{"formula": "GdRh2GeSi", "sg": "P4/nmm, no. 129", "xc": "DFT-r2SCAN", "net magnetic moment μ [μB/atom]": 0.00}
{"formula": "Cu3AsSe3", "sg": "R-3, no. 148", "xc": "r2SCANh", "net magnetic moment μ [μB/atom]": 0.00}
{"formula": "PbZrS3", "sg": "Pnma, no. 62", "xc": "DFT-PBE", "net magnetic moment μ [μB/atom]": 0.00}
{"formula": "scheelite-type LuCrO4", "xc": "DFT-PBEsol", "net magnetic moment μ [μB/atom]": 0.17}
{"formula": "CaSiO(OH)3Cl", "sg": "P3", "xc": "r2SCAN+rVV10", "net magnetic moment μ [μB/atom]": 0.00}
{"formula": "KPd3Te3", "sg": "Immm, no. 71", "xc": "r2SCAN+rVV10", "net magnetic moment μ [μB/atom]": 0.00}
{"formula": "Ca3UN4", "sg": "I4/mmm, no. 139", "xc": "DFT-PBE", "net magnetic moment μ [μB/atom]": 0.00}
{"formula": "MoTcF7", "sg": "C2, no. 5", "xc": "r2SCAN+U", "net magnetic moment μ [μB/atom]": 0.00}
{"formula": "Cs5BiTe", "sg": "Pm", "xc": "DFT-PBE", "net magnetic moment μ [μB/atom]": 0.00}
{"formula": "ordered Mg0.5Cd0.5Se", "sg": "Pmc21, no. 26", "xc": "r2SCAN+rVV10", "net magnetic moment μ [μB/atom]": 0.00}
{"formula": "Zr3Co4Sn", "sg": "I4/mmm, no. 139", "xc": "DFT-r2SCAN", "net magnetic moment μ [μB/atom]": 0.50}
{"formula": "Rb2(OH)Br", "sg": "P21/m, no. 11", "xc": "r2SCAN+rVV10", "net magnetic moment μ [μB/atom]": 0.00}
{"formula": "BeCoCl4", "sg": "I-4, no. 82", "xc": "r2SCAN+U", "remark": "the magnetic order is undecided", "net magnetic moment μ [μB/atom]": 0.50}
{"formula": "NaClO4", "sg": "F-43m, no. 216", "xc": "PBE0", "net magnetic moment μ [μB/atom]": 0.00}
{"formula": "SbS24I3", "sg": "R3m, no. 160", "xc": "r2SCAN+D4", "net magnetic moment μ [μB/atom]": 0.00}
{"formula": "CsYMgF6", "sg": "F-43m, no. 216", "xc": "DFT-HSE06", "net magnetic moment μ [μB/atom]": 0.00}
{"formula": "MnPO4", "sg": "Pnma", "xc": "r2SCAN+U+rVV10", "net magnetic moment μ [μB/atom]": 0.00}
{"formula": "PrCo4Ni", "sg": "P-6m2, no. 187", "xc": "DFT-r2SCAN", "remark": "4f moments left out", "net magnetic moment μ [μB/atom]": 1.11}
{"formula": "LiBS2O8", "sg": "P-4, no. 81", "xc": "DFT-r2SCAN", "net magnetic moment μ [μB/atom]": 0.00}
{"formula": "cubic RbGeBr3", "sg": "Pm-3m, no. 221", "xc": "r2SCAN+rVV10", "net magnetic moment μ [μB/atom]": 0.00}
{"formula": "Li2Mn3F12", "sg": "Cmm2, no. 35", "xc": "r2SCAN+U", "remark": "the magnetic order is undecided", "net magnetic moment μ [μB/atom]": 0.65}
{"formula": "NaAlVF6", "sg": "Imma", "xc": "DFT-r2SCAN", "net magnetic moment μ [μB/atom]": 0.00}
{"formula": "GdTa3C4", "sg": "R-3m, no. 166", "xc": "DFT-r2SCAN", "net magnetic moment μ [μB/atom]": 0.00}
{"formula": "PdGeI4", "sg": "I4/mcm", "xc": "rev-vdW-DF2", "net magnetic moment μ [μB/atom]": 0.00}
{"formula": "CaCu3Ga2Ru2O12", "sg": "C2/m, no. 12", "xc": "DFT-r2SCAN", "net magnetic moment μ [μB/atom]": 0.15}
{"formula": "RbAuO2", "sg": "Cmcm, no. 63", "xc": "DFT-HSE06", "net magnetic moment μ [μB/atom]": 0.00}
{"formula": "Mg2ZrSe4", "sg": "Cmmm", "xc": "DFT-r2SCAN", "net magnetic moment μ [μB/atom]": 0.00}
{"formula": "Sr3Ag2AuBi3", "sg": "P63/mmc, no. 194", "xc": "DFT-r2SCAN", "net magnetic moment μ [μB/atom]": 0.00}
{"formula": "V6ReSb", "sg": "Pm-3", "xc": "DFT-r2SCAN", "net magnetic moment μ [μB/atom]": 0.00}
{"formula": "Ti2NiAl7", "sg": "I4/mmm, no. 139", "xc": "DFT-r2SCAN", "net magnetic moment μ [μB/atom]": 0.00}
{"formula": "FeO", "sg": "P42/mmc, no. 131", "xc": "DFT-HSE06", "net magnetic moment μ [μB/atom]": 0.00}
{"formula": "BaCd2Sb2", "sg": "I4/mmm, no. 139", "xc": "r2SCAN+rVV10", "net magnetic moment μ [μB/atom]": 0.00}